Computed values

Compound  Case  Functional  Remark  S 2p3/2 core-level binding energy relative to EF (calibrated against one experimental peak) [eV]
bare θ-TaN(0001), ending in Ta  S atom (bonded to 3 Ta of the surface) of reacted EtSH (split into C2H5 (on Ta), S (on Ta) and H (on Ta)), coverage = 1.12/nm2  PBEsol ΔSCF on r2SCAN+rVV10 geometries  its lab check passed, but had no case like this; the surface is metastable, as it has a lower form; other products may be lower  161.68